1. Mo5 Pt4 [I4/mmm, No. 139]: DFT (r2SCAN) number of electrons in occupied 4d states per Mo atom 5.2, EF-referenced center of mass of the occupied Mo 4d partial DOS -2.69 eV, number of electrons in occupied 5d states per Pt atom 8.8, EF-referenced center of mass of the occupied Pt 5d partial DOS -4.08 eV